First-principles data

With RPBE, we obtain for an adsorbed cobalt cluster of 6 atoms on clean TiN(100) (lowest form found, unreacted with the surface) (remark: the same calculation in r2SCAN+rVV10 missed its lab check) an island binding energy per atom with respect to well-separated adatoms (> 0 if bound) of 1.24 eV, an energy to remove one atom from the cluster as an isolated adatom of 1.40 eV, a formation energy per atom with respect to bulk metal of 1.26 eV, a mean adsorption energy per atom relative to free atoms (positive = exothermic) of 3.09 eV, a dissociation energy into adsorbed 4-atom and 2-atom clusters of 2.22 eV and a dissociation energy into adsorbed 3-atom and 3-atom clusters of 2.76 eV.
Calculations on a 2-atom Mo cluster on hydroxylated α-Al2O3(0001), with 15.3 bridging OH per nm² (lowest form found, unreacted with the surface) with rev-vdW-DF2 (remark: the same calculation in r2SCAN+rVV10 missed its lab check; rests on an intact structure that is metastable against reacting with the surface) yield an island binding energy per atom with respect to well-separated adatoms (> 0 if bound) of 2.33 eV and an energy to remove one atom from the cluster as an isolated adatom of 4.66 eV.
With RPBE, we obtain for a 6-atom Ti cluster on Cu(100) (lowest form found, unreacted with the surface) (remark: the same calculation in r2SCAN+rVV10 missed its lab check; a larger cell may hold a lower, longer shape; rests on an intact structure that is metastable against reacting with the surface) an island binding energy per atom with respect to well-separated adatoms (> 0 if bound) of 0.83 eV, an energy to remove one atom from the cluster as an isolated adatom of 0.96 eV, a formation energy per atom with respect to bulk metal of 0.90 eV, a mean adsorption energy per atom relative to free atoms (positive = exothermic) of 3.91 eV, a dissociation energy into adsorbed 4-atom and 2-atom clusters of 0.95 eV and a dissociation energy into adsorbed 3-atom and 3-atom clusters of 0.86 eV.
Calculations on Ti_6 cluster supported on a WS2 monolayer (lowest form found, unreacted with the surface) with HSE06+D3(BJ)//r2SCAN+rVV10 (remark: the same calculation in r2SCAN+rVV10 missed its lab check; rests on an intact structure that is metastable against reacting with the surface; the program warned about an electronic state) yield an island binding energy per atom with respect to well-separated adatoms (> 0 if bound) of 1.29 eV, a mean adsorption energy per atom relative to free atoms (positive = exothermic) of 3.13 eV and a dissociation energy into adsorbed 4-atom and 2-atom clusters of 2.21 eV.
With DFT-PBEsol, we obtain for an adsorbed tungsten cluster of 6 atoms on clean TiC(100) (lowest form found, unreacted with the surface) (remark: the same calculation in r2SCAN+rVV10 missed its lab check) an island binding energy per atom with respect to well-separated adatoms (> 0 if bound) of 1.35 eV, an energy to remove one atom from the cluster as an isolated adatom of 1.82 eV, a formation energy per atom with respect to bulk metal of 1.88 eV, a mean adsorption energy per atom relative to free atoms (positive = exothermic) of 7.26 eV and a dissociation energy into adsorbed 4-atom and 2-atom clusters of 2.67 eV.
With r2SCAN+rVV10, we obtain for an adsorbed ruthenium cluster of 6 atoms on clean RuAl(110) (lowest form found, unreacted with the surface) (remark: this method missed its lab check; a larger cell may hold a lower, longer shape; the program warned about an electronic state; the slab's magnetism may be an artefact) an island binding energy per atom with respect to well-separated adatoms (> 0 if bound) of 0.48 eV, an energy to remove one atom from the cluster as an isolated adatom of 0.58 eV, a formation energy per atom with respect to bulk metal of 1.10 eV, a mean adsorption energy per atom relative to free atoms (positive = exothermic) of 5.57 eV, a dissociation energy into adsorbed 4-atom and 2-atom clusters of 0.67 eV and a dissociation energy into adsorbed 3-atom and 3-atom clusters of 1.57 eV.
Calculations on an adsorbed titanium cluster of 3 atoms on clean GaAs(110) (lowest form found, including any reaction with the surface) with rev-vdW-DF2 (remark: the same calculation in r2SCAN+rVV10 missed its lab check; an atom lies within the surface; it reacts with the surface, and a lower structure may well be missing) yield an island binding energy per atom with respect to well-separated adatoms (> 0 if bound) of 1.00 eV, a formation energy per atom with respect to bulk metal of 0.35 eV and a mean adsorption energy per atom relative to free atoms (positive = exothermic) of 5.03 eV.
With r2SCAN+rVV10, we obtain for a 4-atom Ni cluster on Al(111) (lowest form found, unreacted with the surface) (remark: this method missed its lab check; a larger cell may hold a lower, longer shape; rests on an intact structure that is metastable against reacting with the surface) an island binding energy per atom with respect to well-separated adatoms (> 0 if bound) of 0.42 eV, an energy to remove one atom from the cluster as an isolated adatom of 0.45 eV, a formation energy per atom with respect to bulk metal of 0.57 eV, a mean adsorption energy per atom relative to free atoms (positive = exothermic) of 4.28 eV and a dissociation energy into adsorbed 2-atom and 2-atom clusters of 0.75 eV.